Calculated properties

At the transition-state theory on optB88-vdW//r²SCAN+rVV10 level, the reaction GaMe3 → C3H8Ga* + H* (by C-H scission, on the surface's metal atoms; GaMe3 = trimethylgallium) at a full inhibitor layer of aniline (bound by aniline → C6H6N* + ½ H2; 4.5 per nm²) on bare TiN(100) slab (1.78 nm² cell, gas at 10 Pa) (remark: not checked against measurements; from a constrained structure, not a true saddle; other bonds change too; with estimated vibrations) shows a log10 of the reverse rate constant in s⁻¹ at 250 °C of 12.3.
At the transition-state theory on HSE06-D3(BJ)//r²SCAN+rVV10 level, bis(1-dimethylamino-2-propoxo)nickel adsorbed on a-SiO2 with a surface OH coverage of 4.1 per nm² (1.45 nm² cell, gas at 10 Pa) (remark: not checked against measurements; one patch of a glass that a learned potential made; the slab has a lower form) shows a log10(equilibrium coverage) of the molecularly adsorbed species at 250 °C, as a fraction of sites and with reactions neglected of 0.0.
At the transition-state theory on ωB97M-V//r²SCAN+rVV10 level, the reaction [C6H5N]H* + Ru(EtCp)2 → [C6H5N]Ru(EtCp)* + EtCpH (Ru(EtCp)2 = bis(ethylcyclopentadienyl)ruthenium) at a full inhibitor layer of aniline (bound by aniline → C6H6N* + H*; 1.7 per nm²) on bare a-HfO2 (1.19 nm² cell, gas at 10 Pa) (remark: not checked against measurements; one patch of a glass that a learned potential made; with estimated vibrations) shows a log10 of the reverse rate constant in s⁻¹ at 250 °C of 2.8, an Arrhenius activation energy for desorption of the gaseous product at 250 °C of 0.58 eV, a log10 k_des (k_des in s⁻¹) for the gaseous product at 250 °C of 12.1 and a lg of the reactive collision probability at the surface at 250 °C of -31.1.
According to transition-state theory on r²SCAN+rVV10, the reaction C8H20NSi* + H2 → SiMe2(nBu)(NMe2) + H* at a full inhibitor layer of butyl(dimethylamino)dimethylsilane (bound by SiMe2(nBu)(NMe2) → SiC8H20N* + ½ H2; 1.3 per nm²) on pristine Cu(111) (1.48 nm² cell, gas at 10 Pa) (remark: this method missed its lab check on layers' densities and losses) has a log10(r_net / s⁻¹) per site at 150 °C, competing reactions neglected of -3.8, a log10(r_net / s⁻¹) per site at 250 °C, competing reactions neglected of -2.6, a log10(r_net / s⁻¹) per site at 350 °C, competing reactions neglected of -1.7 and a log10(r_net / s⁻¹) per site at 450 °C, competing reactions neglected of -1.1.
At the transition-state theory on r²SCAN+rVV10 level, tricarbonyl(trimethylenemethane)ruthenium adsorbed on a full inhibitor layer of acetone (bound by acetone → C3H5O* + ½ H2; 4.4 per nm²) on bare Ru(0001) (1.57 nm² cell, gas at 10 Pa) (remark: not checked against measurements; it binds more strongly between the inhibitors; rates may be too high at low temperature; with estimated vibrations) shows a log10(equilibrium coverage) of the molecularly adsorbed species at 250 °C, as a fraction of sites and with reactions neglected of -7.5.
At the r²SCAN+rVV10 level, the reaction MoO2Cl2 → MoO2Cl* + Cl* at a full inhibitor layer of (dimethylamino)trimethylsilane (bound by SiMe3(NMe2) → SiC3H9* + C2H6N*; 1.2 per nm²) on W(110), with half a layer of O in threefold hollows (2×1) (1.70 nm² cell) (remark: an unconfirmed saddle) shows a transition-state Bader charge of the reacting W atom of 0.46 e, a transition-state Bader charge of the reacting Mo atom of 1.85 e and a transition-state Bader charge of the reacting Cl atom of -0.60 e.